First-principles data

r²SCAN+rVV10 run on Q³ α-cristobalite SiO2(101) surface (4.9 SiOH nm⁻²), loss peak (mostly the O-H stretch of weakly hydrogen-bonded OH bonded to Si) in the infrared difference spectrum (after less before, reacting groups only, field normal to the surface, 20 cm-1 line width) of the step O-SiMe3* + AlMe2(OiPr) → O-AlMe(OiPr)* + SiMe4 (earlier: SiMe3(NMe2) binds at O-H and loses NMe2 as HNMe2), slab model with a cell area of 1.6 nm² (remark: not checked against measurements; the product may have lower forms) finished: decrease in IR intensity per cell (single-line equivalent, matched by peak height) = 17 km/mol